Simulation summary

crystal; case; theory; interatomic distance R(Ir-Cl) for the bond cleaved during the reaction [Å]; MBO of the Ir–Cl bond that breaks in the reaction; C–Cl separation for the bond created by the reaction [Å]; Mayer bond order of the C–Cl bond formed in the reaction
the reactant complex of the gas-phase abstraction IrCl(CO)3 + CH3 → Ir(CO)3 + CH3Cl; doublet; ωB97X-D3(BJ); 2.35; 0.73; 3.26; 0.00